We ran r²SCAN on LiBiO2 in #72 and found that its mass per unit volume is 7.01 g/cm3, its decomposition energy (negative if stable) is 12 meV/atom and its atomization energy per atom is 3.98 eV per atom. When KLi6WO6 in #166 is calculated with r²SCAN, the mass per unit volume is 4.35 g/cm3, the decomposition energy (negative if stable) is 46 meV/atom and the atomization energy per atom is 4.64 eV per atom.